crystal & method & remark & segregation energy relative to the most stable site in bulk Ru (negative = favourable) [eV] \\
\hline
Cl diffusing along the (10$\bar{1}$1)[1$\bar{2}$10] STGB of hcp Ru & DFT-r2SCAN & this method missed its lab check & -0.69 \\